NbW4Mo5 (P4/mmm) | BLYP (remark: doubtful: the k-mesh, or the interpolation on it, may be too coarse) | density of states within about 0.2 eV of the Fermi energy 0.626 states/eV per atom
CaNbS3 (Pm-3m), on the lattice of SrNbS3 | HSE06 | density of states within about 0.2 eV of the Fermi energy 0.235 states/eV per atom
YCo2Al2 (I4/mmm) | PBEsol+SOC | density of states within about 0.2 eV of the Fermi energy 0.867 states/eV per atom
La2ScAg (I4/mmm), on the lattice of La2YAg | PBEsol | density of states within about 0.2 eV of the Fermi energy 1.343 states/eV per atom
Ga2S2Te (R-3m), -3% biaxial strain in the (0001) plane | r2SCAN+D3(BJ) | density of states within about 0.2 eV of the Fermi energy 0.224 states/eV per atom | total energy per atom referenced to zero strain 21.47 meV/atom | average in-plane normal stress (+ tensile, − compressive) -5.431 GPa
Fe3Co3Ni2 (Immm) | HSE06 | density of states within about 0.2 eV of the Fermi energy 0.198 states/eV per atom | degree of spin polarisation around EF 17.45 % | largest atomic spin magnetic moment 3.342 Bohr magnetons
La3CuZn2CdSi2 (Amm2), on the lattice of Sc3CuZn2CdSi2 | BEEF-vdW | density of states within about 0.2 eV of the Fermi energy 0.545 states/eV per atom
NbO2 (I41/amd), -3% biaxial strain in the (001) plane | LDA | density of states within about 0.2 eV of the Fermi energy 0.205 states/eV per atom
h-TiAl2, at 1.5 GPa | r2SCAN | density of states within about 0.2 eV of the Fermi energy 0.399 states/eV per atom
V4Pd3Pt (Fmm2), on the lattice of Ti4Pd3Pt | r2SCAN | density of states within about 0.2 eV of the Fermi energy 0.961 states/eV per atom | degree of spin polarisation around EF 11.03 % | largest atomic spin magnetic moment 1.535 Bohr magnetons
V2IrRh (Cmmm), +1.8% shear strain between [100] and [001] | LDA | density of states within about 0.2 eV of the Fermi energy 0.734 states/eV per atom
TiNi3 (Pmmn) | HSE06 | density of states within about 0.2 eV of the Fermi energy 0.263 states/eV per atom
MnFe3Co3 (Fmm2), +2.4% uniaxial strain along [010], other dimensions held | r2SCAN | density of states within about 0.2 eV of the Fermi energy 0.556 states/eV per atom | degree of spin polarisation around EF -46.98 % | largest atomic spin magnetic moment 3.447 Bohr magnetons | total energy per atom referenced to zero strain 5.937 meV/atom | uniaxial stress σ (positive in tension) 6.556 GPa
PdTa2Ge2 (C2/m) | r2SCAN | density of states within about 0.2 eV of the Fermi energy 0.208 states/eV per atom
B2 VRu, +1.2% uniaxial strain along [111] | r2SCAN | density of states within about 0.2 eV of the Fermi energy 1.571 states/eV per atom | average band velocity magnitude at EF 3.158 10⁵ m/s | total energy per atom referenced to zero strain 1.604 meV/atom | uniaxial stress σ (positive in tension) 3.200 GPa
TiAg (Pm-3m), on the lattice of TiRu | WC | density of states within about 0.2 eV of the Fermi energy 1.268 states/eV per atom | average band velocity magnitude at EF 2.898 10⁵ m/s | degree of spin polarisation around EF 11.64 % | largest atomic spin magnetic moment 0.443 Bohr magnetons